According to harmonic transition-state theory on optB88-vdW//rev-vdW-DF2, the reaction Ru(CH2CHCHCH2)(PhEt)* → Ru(CH2CHCHCH2)* + PhEt* on Ru(0001) precovered with 7.5 NH per nm² (1.59 nm² cell, PhEt: ethylbenzene) (remark: the same calculation in rev-vdW-DF2 missed its lab check on clean surfaces' barriers; the saddle is mainly another motion than the bond's breaking; may be too fast, as any rise to the separated fragments isn't counted) has a log10 of the forward rate coefficient in s⁻¹ at 200 °C of 9.7, a log10 of the forward rate coefficient in s⁻¹ at 300 °C of 10.3, a log10 of the forward rate coefficient in s⁻¹ at 400 °C of 10.8 and a common logarithm of the reaction probability per surface collision from the gas phase at 300 °C, layer blocking not included of -0.2.
At the harmonic transition-state theory on optB88-vdW//rev-vdW-DF2 level, the surface reaction MoO2(CH3)Cl* + H* ⟶ MoO2Cl* + CH4* on the Mo(110) slab (remark: the same calculation in rev-vdW-DF2 missed its lab check on barriers; the saddle is only one stage's, and another may be higher; DFT didn't follow the whole path) shows a base-10 logarithm of the per-site forward rate constant in s⁻¹ at 200 °C and unit coverages of 3.7, a base-10 logarithm of the per-site forward rate constant in s⁻¹ at 300 °C and unit coverages of 5.5, a base-10 logarithm of the per-site forward rate constant in s⁻¹ at 400 °C and unit coverages of 6.8 and a log10 kb (s⁻¹ per site, unit coverages) at 300 °C of 5.1.
According to harmonic transition-state theory on rev-vdW-DF2, the surface reaction Rh(CH2CHCH2)2* + H* ⟶ Rh(CH2CHCH2)* + CH3CHCH2* on the Rh(111) slab (remark: this method missed its lab check on barriers; the saddle is only one stage's, and another may be higher; DFT didn't follow the whole path) has a base-10 logarithm of the per-site forward rate constant in s⁻¹ at 200 °C and unit coverages of 3.2, a base-10 logarithm of the per-site forward rate constant in s⁻¹ at 300 °C and unit coverages of 4.9, a base-10 logarithm of the per-site forward rate constant in s⁻¹ at 400 °C and unit coverages of 6.2 and a log10 kb (s⁻¹ per site, unit coverages) at 300 °C of 6.8.